DFT results

Formula & Case & Functional & Remark & Result \\
\hline
C54-structured TiSi$_{2}$ (111)–CuAu (101) interface & - & r²SCAN+rVV10 & - & interfacial work of separation 2.38 J/m2; adhesion work (no more than twice the surface energy of the metal) 2.38 J/m2; equilibrium wetting angle θ$_{eq}$ 46 degrees; interface spacing 1.47 Å \\
monoclinic Ta$_{2}$O$_{5}$ (100) contacted by D019 Ti$_{3}$Al (10-10) & - & r²SCAN+rVV10 with HSE06 band edges & this method failed a lab check: a barrier's change between two metals on one substrate & electron injection barrier 0.47 eV; hole injection barrier 4.21 eV \\
crystalline Zr$_{3}$TiN$_{4}$/amorphous HfO$_{2}$ interface, with 2 interfacial O atoms per nm² & - & r2SCAN meta-GGA & a learned potential made the glass; this method failed its lab check & effective work function of the metal on the dielectric 3.905 eV \\
P63/mmc Tb(10-10) on C2/c Ba2ZnO3(001) & - & r²SCAN+rVV10 & - & shortest interatomic distance across the interface 2.15 Å; interface dipole Δ 2.06 eV \\
orthorhombic Sr$_{2}$SnS$_{4}$ (100)/monoclinic As$_{2}$Se$_{3}$ (010) heterostructure & - & r²SCAN+rVV10 with HSE06 band edges & - & band offset VBM(Sr$_{2}$SnS$_{4}$) − VBM(As$_{2}$Se$_{3}$) -0.35 eV; band offset CBM(Sr$_{2}$SnS$_{4}$) − CBM(As$_{2}$Se$_{3}$) 1.27 eV \\
GaN (0001)/TiC interface & - & r2SCAN meta-GGA & - & interfacial energy per unit area (γ$_{int}$) -1.43 J/m2 \\
cubic SrS (100)/wurtz-stannite AgCd$_{2}$GaS$_{4}$ (100) heterostructure & - & r²SCAN+rVV10 with HSE06 band edges & - & band offset VBM(SrS) − VBM(AgCd$_{2}$GaS$_{4}$) -0.47 eV; band offset CBM(SrS) − CBM(AgCd$_{2}$GaS$_{4}$) 0.72 eV \\
cubic ScAs (100)/cubic NaCl (100) stack & - & r²SCAN+rVV10 & this method failed a lab check: work of separation & interfacial work of separation 0.78 J/m2 \\
monoclinic ZrO$_{2}$ (11-1)/orthorhombic Ag$_{2}$GeS$_{3}$ (100) heterostructure & - & r²SCAN+rVV10 with HSE06 band edges & - & band offset VBM(ZrO$_{2}$) − VBM(Ag$_{2}$GeS$_{3}$) -1.95 eV; band offset CBM(ZrO$_{2}$) − CBM(Ag$_{2}$GeS$_{3}$) 1.63 eV \\
orthorhombic Sc$_{2}$Se$_{3}$ (001)/tetragonal InGaP$_{2}$ (112) [zincblende (110)] heterostructure & - & r²SCAN+rVV10 with HSE06 band edges & - & band offset VBM(Sc$_{2}$Se$_{3}$) − VBM(InGaP$_{2}$) -0.31 eV; band offset CBM(Sc$_{2}$Se$_{3}$) − CBM(InGaP$_{2}$) -0.84 eV \\
Ga_Si at the TiSi(001)/Si(111) interface & sheet concentration of 1.95×10¹⁴ atoms/cm² & r2SCAN meta-GGA & the contact is strongly strained; an idealized interface; this method failed its lab check & segregation energy relative to bulk silicon -0.86 eV; segregation energy from bulk TiSi -0.52 eV; ΔE for impurity transfer (bulk Si → bulk TiSi) -0.34 eV \\
crystalline HfZrC2 on amorphous Al2O3 & - & r2SCAN meta-GGA & a learned potential made the glass & vacuum work function of the separated metal slab 3.955 eV; unrelaxed W$_{sep}$ 1.638 J/m2 \\
TiTe$_{2}$/monolayer ZrS$_{3}$ junction & - & r²SCAN+rVV10 with HSE06 band edges & this method failed a lab check: a barrier's change between two contacts, against spectra & electron injection barrier 0.312 eV; hole injection barrier 1.712 eV \\
Cd on Ga2AsP(001) & - & r2SCAN meta-GGA & - & interfacial energy per unit area (γ$_{int}$) 0.67 J/m2 \\
Ta (100)/monolayer WSSe (Se side down) junction & - & r²SCAN+rVV10 & - & unrelaxed work of adhesion 1.388 J/m2; interface distance d 2.365 Å; work function Φ of the contact 3.919 eV; vacuum level shift on adding the 2D layer 0.744 eV \\
In(101) on LiYF4(101) (scheelite structure) & - & r²SCAN+rVV10 & - & interface spacing 2.52 Å \\